Calculated properties

Crystal  Space group  Theory  Remark  Enthalpy of mixing ΔH_mix from the P21/m end members Ca2ZnNSb and Ba2ZnNSb [meV per atom]
BaCa3Zn2N2Sb2  Pm  SCAN  doubtful: it includes the strain energy of another functional's geometry  12.48